Simulation summary

1. iridium (Ir) (Fm-3m), (111) cleavage through a layer of substitutional Nb on Ir sites, Γ_Nb = 3.91 nm⁻² (1 per 4 primitive 2D cells), cell charge q = 0, cleaved between atomic planes spaced by 2.22 Å: RPBE on rescaled r2SCAN geometries (remark: not checked against measurements) change in the rigid work of separation per Nb atom (from the pure crystal's) 0.44 eV, peak traction (in rigid separation, estimated at r2SCAN's peak opening) 37.8 GPa, relative change in the peak traction (from the pure crystal's, estimated at r2SCAN's peak opening) 1.2 %
2. Rh (Fm-3m), cleavage through a sheet of Nb on Rh sites in the (111) plane, 4.0 Nb per nm² or 1 per 4 primitive cells of the plane, neutral cell, cut between atomic planes 2.19 Å apart: r2SCAN+rVV10 on r2SCAN geometries (remark: not checked against measurements; r2SCAN probably overstates the clean faces' magnetism) change in the rigid work of separation per Nb atom (from the pure crystal's) 0.41 eV, peak traction (in rigid separation, estimated at r2SCAN's peak opening) 37.7 GPa, relative change in the peak traction (from the pure crystal's, estimated at r2SCAN's peak opening) 1.6 %